DFT results

Mn11Ge8 (Pnma), (001) surface
functional: DFT (r2SCAN)
E_surf: 1.19 J m-2

In₃Al₈Sb₁₂As(0 0 1) surface (#1)
functional: DFT (r2SCAN)
E_surf: 0.47 J m-2

Co7Si16As (Fm-3m), (110) surface, no spin
functional: DFT (r2SCAN)
E_surf: 1.58 J m-2

LiHgI₃(1 0 0) surface (#36)
functional: r²SCAN+rVV10
E_surf: 0.20 J m-2